DFT results

Q: What does vdW-DF-cx give for Ni6CuAl5 (Immm)?
A: The DOS within ~0.4 eV of EF is 0.497 states/eV per atom.

Task: estimate the r2SCAN+D3(BJ) result for germanium substituting for antimony (Ge_Sb) in tetradymite-type Sb2SeTe2 (sublattice concentration 1/14).
Answer: substitution energy 0.43 eV

Task: estimate the rVV10 result for a 2D sheet of Br1 H1 I1 Y1 (P63mc) (N = 4 layers).
Answer: energy of cleavage 0.32 J/m^2

Task: estimate the r2SCAN+rVV10 result for a neutral Pt vacancy in SrZr2Pt2 (I4/mmm) (25-atom cell).
Answer: DOS within ~0.4 eV of EF 0.666 states/eV per atom

Q: What does DFT (r2SCAN) give for As3 Mo1 Nb1 (Cm)?
A: The DOS within ~0.4 eV of EF is 0.435 states/eV per atom and the mixing energy relative to Mo2As3 and Nb2As3 in the C2/m structure is 4.351 meV per atom.

Task: estimate the MS1 result for Ga1 O5 Sr1 Ta1 (C2/c).
Answer: 50th-percentile optical transition energy 8.749 eV

Task: estimate the HSE06+D3 result for As1 Br1 Cd1 Hg1 (Pmma).
Answer: lattice constant a 11.02 Å, b-axis lattice constant 4.688 Å, c lattice constant 9.778 Å, density 6.151 g/cm³, average nearest-neighbor distance 2.593 Å and mean layer spacing 9.778 Å

Task: estimate the r2SCAN+SOC result for neutral hydrogen at an interstitial site (H_i) in Co1 Ge2 Ni3 Si2 (Amm2) (supercell of 32 atoms).
Answer: DOS within ~0.4 eV of EF 0.204 states/eV per atom